{"compound": "bare Si(100), with buckled dimers (p(2×2))", "system": "surface Si atom (bonded to 3 Si, and to O of the adsorbate; 0.7 Å below the adsorbate-free surface's top heavy atom) beside intact adsorbed SOCl2, coverage 0.85 per nm²", "method": "r²SCAN+rVV10", "remark": "at best metastable, as a reacted form is lower; a bond of the surface opens", "length of the shortest silicon–silicon bond [Å]": 2.29, "longest Si–Si bond [Å]": 2.42, "substrate–adsorbate bond distance d(Si–O) [Å]": 1.75}